DFT results

amorphous HfO2 with 6.7 OH per nm², C atom (in C2F3O2; bonded to 2 O and C) of reacted CF3COOH (split into C2F3O2 (on Hf) and H (on O)), coverage 0.84 per nm² by r2SCAN on r2SCAN+rVV10 geometries (remark: one small patch, and a learned potential made the glass; other products may be lower; less sure, as electrons probably drifted into a level that the hole pulls down) → Q_Bader of C (final state, incl. core-hole charge) 0.58 e, Bader electrons gained by the adsorbate upon core-hole creation (overestimates the charge transfer) 0.25
bare (111)-oriented iridium surface, C atom (in C8H13Pt; bonded to H and 2 C, and to Ir of the surface; one of 2 alike) of the adsorbed product of the step Pt(MeCp)Me3 → Pt(MeCp)Me2* + Me*, coverage 0.98 per nm² by r2SCAN on r2SCAN+rVV10 geometries (remark: the product may have lower forms) → Bader atomic charge q(C) in the electronic ground state -0.07 e, Q_Bader of C (final state, incl. core-hole charge) -1.06 e, Bader electrons gained by the adsorbate upon core-hole creation (overestimates the charge transfer) 0.93
Ru in P6_3/mmc, C interstitial, most stable site, C next to 6 Ru by DFT (r2SCAN) → C Bader charge -0.84 e, carbon atomic volume V from Bader partitioning 6.7 Å³
bare (111)-oriented copper surface, C atom (in C2H5S; bonded to 3 H and C) of the adsorbed product of the step EtSH → SEt* + H* (EtSH dissociates at a bond to H), coverage 1.14 per nm² by r2SCAN on r2SCAN+rVV10 geometries (remark: the product may have lower forms) → Bader atomic charge q(C) in the electronic ground state 0.01 e, Q_Bader of C (final state, incl. core-hole charge) -1.09 e, Bader electrons gained by the adsorbate upon core-hole creation (overestimates the charge transfer) 0.44
bare C54-phase TiSi2(001), C atom (bonded to O and W, and to 2 Si and Ti of the surface; one of 2 alike) of intact adsorbed W(CO)6, coverage 0.64 per nm² by r2SCAN on r2SCAN+rVV10 geometries (remark: the thin slab distorts; the surface is metastable, as it has a lower form; at best metastable, as a reacted form is lower) → Bader atomic charge q(C) in the electronic ground state -1.09 e, Q_Bader of C (final state, incl. core-hole charge) -1.30 e, Bader electrons gained by the adsorbate upon core-hole creation (overestimates the charge transfer) 0.83, spread of the C 1s initial-state shifts across like atoms (highest minus lowest) 0.21 eV
distorted cubic TaN(100) without adsorbates, C atom (bonded to 3 H and C) of intact adsorbed EtOH, coverage 0.65 per nm² by r2SCAN on r2SCAN+rVV10 geometries (remark: the thin slab distorts; the surface is metastable, as it has a lower form) → Bader atomic charge q(C) in the electronic ground state 0.01 e
amorphous SiO2 surface with Si-CH3 species at an areal density of 4.1 nm⁻², surface C atom (bonded to 3 H, and to C of the adsorbate; 0.7 Å above the adsorbate-free surface's top heavy atom) beside reacted acetylacetone (enol) (turned into C6H11O2 (with CH3 from the slab, on Si)), coverage 0.69 per nm² by r2SCAN on r2SCAN+rVV10 geometries (remark: one small patch, and a learned potential made the glass; other products may be lower) → Bader atomic charge q(C) in the electronic ground state 0.00 e, Q_Bader of C (final state, incl. core-hole charge) -1.10 e
hydroxylated α-Al2O3(0001) surface with 15.3 bridging OH groups per nm², C atom (in C13H17HfO; bonded to 3 H and O) of the adsorbed product of the step O-H* + Hf(MeCp)2Me(OMe) → O-Hf(MeCp)2(OMe)* + CH4, coverage 0.73 per nm² by r2SCAN on r2SCAN+rVV10 geometries (remark: the product may have lower forms) → Bader atomic charge q(C) in the electronic ground state 0.56 e, Q_Bader of C (final state, incl. core-hole charge) -0.53 e, Bader electrons gained by the adsorbate upon core-hole creation (overestimates the charge transfer) 0.11
Si(100)(2×1) with 0.5 ML OH and 0.5 ML H paired on each dimer, with OH confined to one side of the row, C atom (in C4H8O; bonded to 3 H and C) of reacted butanal (inserted into a surface Si-Si bond), coverage 0.85 per nm² by r2SCAN on r2SCAN+rVV10 geometries (remark: other products may be lower) → Bader atomic charge q(C) in the electronic ground state 0.08 e, Q_Bader of C (final state, incl. core-hole charge) -1.11 e, Bader electrons gained by the adsorbate upon core-hole creation (overestimates the charge transfer) 0.13
bare (110)-oriented molybdenum surface, C atom (bonded to H, O and C, and to Mo of the surface) of intact adsorbed benzaldehyde, coverage 0.89 per nm² by r2SCAN on r2SCAN+rVV10 geometries → Bader atomic charge q(C) in the electronic ground state 0.32 e, Q_Bader of C (final state, incl. core-hole charge) -0.65 e, Bader electrons gained by the adsorbate upon core-hole creation (overestimates the charge transfer) 0.81
AlN(10-10) with 1 ML of NH2 on Al and 1 ML of H on N (1 ML = one per top-layer atom of that element), C atom (in C2H7AlN; bonded to 2 H, C and Al) of the adsorbed product of the step N-AlEt2* + NH3 → N-AlEt(NH2)* + C2H6 (earlier: AlEt3 monomer binds at N-H and loses Et as C2H6), coverage 1.08 per nm² by r2SCAN on r2SCAN+rVV10 geometries (remark: the product may have lower forms) → Bader atomic charge q(C) in the electronic ground state -0.55 e, Q_Bader of C (final state, incl. core-hole charge) -1.29 e, Bader electrons gained by the adsorbate upon core-hole creation (overestimates the charge transfer) 0.15
bare (0001)-oriented cobalt surface, C atom (in C10H9Ru; bonded to H, 2 C and Ru; one of 9 alike) of reacted RuCp2 (split into C10H9Ru (on Co) and H (on Co)), coverage 1.19 per nm² by r2SCAN on r2SCAN+rVV10 geometries (remark: other products may be lower) → Bader atomic charge q(C) in the electronic ground state -0.10 e, spread of the C 1s initial-state shifts across like atoms (highest minus lowest) 0.24 eV
hydroxylated wurtzite ZnO(0001), with 5.6 bridging OH per nm², C atom (in C2H6In; bonded to 3 H and In; one of 2 alike) of the adsorbed product of the step O-H* + InMe3 → O-InMe2* + CH4, coverage 0.92 per nm² by r2SCAN on r2SCAN+rVV10 geometries (remark: the slab has an unscreened polarization field; the product may have lower forms) → Bader atomic charge q(C) in the electronic ground state -0.35 e, Q_Bader of C (final state, incl. core-hole charge) -1.17 e, Bader electrons gained by the adsorbate upon core-hole creation (overestimates the charge transfer) 0.16
β-Si3N4(0001) (6.0 NH2/nm², 6.0 NH/nm²), C atom (in C2H4O; bonded to 3 H and C) of reacted MeCHO (turned into C2H6NO (with NH2 from the slab, on Si)), coverage 0.67 per nm² by r2SCAN on r2SCAN+rVV10 geometries (remark: other products may be lower) → Bader atomic charge q(C) in the electronic ground state 0.00 e, Q_Bader of C (final state, incl. core-hole charge) -1.11 e, Bader electrons gained by the adsorbate upon core-hole creation (overestimates the charge transfer) 0.23
gaseous vinyltrimethylsilane (SiMe3(vinyl)), C atom (bonded to H, C and Si), isolated molecule by r2SCAN on r2SCAN+rVV10 geometries → Bader atomic charge q(C) in the electronic ground state -0.63 e, Q_Bader of C (final state, incl. core-hole charge) -1.41 e
bare a-InGaZnO4, C atom (bonded to O and W, and to O of the surface) of intact adsorbed W(CO)6, coverage 0.86 per nm² by r2SCAN on r2SCAN+rVV10 geometries (remark: one small patch, and a learned potential made the glass; a bond of the surface opens; less sure, as electrons probably drifted into a level that the hole pulls down) → Q_Bader of C (final state, incl. core-hole charge) 0.37 e, Bader electrons gained by the adsorbate upon core-hole creation (overestimates the charge transfer) 0.87
clean TiN(100) surface, C atom (in CHO2; bonded to H and 2 O) of reacted HCOOH (split into CHO2 (on Ti) and H (on N)), coverage 0.86 per nm² by r2SCAN on r2SCAN+rVV10 geometries (remark: other products may be lower) → Bader atomic charge q(C) in the electronic ground state 1.65 e, Q_Bader of C (final state, incl. core-hole charge) 0.34 e, Bader electrons gained by the adsorbate upon core-hole creation (overestimates the charge transfer) 1.00
clean (-111) face of ZrO2 in the monoclinic phase, C atom (bonded to 3 H and N; one of 2 alike) of intact adsorbed SiMe3(NMe2), coverage 0.75 per nm² by r2SCAN on r2SCAN+rVV10 geometries → Bader atomic charge q(C) in the electronic ground state 0.30 e, Q_Bader of C (final state, incl. core-hole charge) -0.82 e, Bader electrons gained by the adsorbate upon core-hole creation (overestimates the charge transfer) 0.11, spread of the C 1s initial-state shifts across like atoms (highest minus lowest) 0.34 eV
pristine CoSi2(111) terminated by a complete Si–Co–Si triple layer, C atom (bonded to 3 H and C) of intact adsorbed EtSH, coverage 0.91 per nm² by r2SCAN on r2SCAN+rVV10 geometries (remark: the hole is probably overscreened in this small cell; a charge-transfer final state, so the main line may lie higher) → Q_Bader of C (final state, incl. core-hole charge) -1.08 e, Bader electrons gained by the adsorbate upon core-hole creation (overestimates the charge transfer) 0.43